First-principles data

At the DFT-PBE level, Al4Mo2NiRh (R-3m, No. 166) (P = 12 GPa) shows an average volume per atom of 13.3 Å3/atom.
At the DFT-PBE level, AgCl2Cu (R-3m, No. 166) (remark: doubtful: it includes the strain energy of another functional's geometry) shows an enthalpy of formation of -0.31 eV atom⁻¹.
According to DFT-PBE, As2P2PbSi2Sn (Cm, No. 8) has an average volume per atom of 20.5 Å3/atom.
At the DFT-r2SCAN level, La2NiO4 (Fmmm, No. 69) shows a magnetization M of 0.00 μB per atom.
At the SCAN level, O5TaV (Pm, No. 6) shows a computed minimum direct band gap of 1.572 eV.
At the DFT-r2SCAN level, cinnabar mercury telluride (P = 1 GPa) shows a lattice parameter along the a axis of 4.573 Å, a lattice parameter c of 10.30 Å, a D_calc of 8.765 g/cm3, a mean nearest-neighbour (NN) spacing of 2.727 Å, a shortest Hg–neighbor distance in the first coordination shell of 2.727 Å and a maximum first-shell bond length around mercury of 2.727 Å. In experiments on HgTe (coloradoite, F-43m) at ambient pressure, the density is 8.0855 g/cm³ (X-ray).
At the SevenNet-0 (machine-learned potential) level, YScInAlO6 (R3) shows an average volume per atom of 12.2 Å3/atom.
According to DFT-PBEsol, an atomically thin sheet of ClScTe (+1% in-plane biaxial strain) has a lowest zone-center optical phonon frequency (negative if imaginary) of 125.7 1/cm.